Calculated properties

compound	space group	system	functional	surface formation energy [J/m2]
Ti(NH3)2(CH4)F4·H2O (100) surface	P1	-	r2SCAN+rVV10	0.15
ordered TaGe0.5Si1.5 (101) surface	P4mm	-	r²SCAN	2.06
FeSeS (100) surface	Pbca	no spin	r2SCAN+rVV10	1.09
ThS (20-21) surface	P63/mmc	-	r²SCAN	1.07